{"formula": "MnIrCoSn", "sg": "#216", "xc": "DFT-r2SCAN", "bulk modulus [GPa]": 184}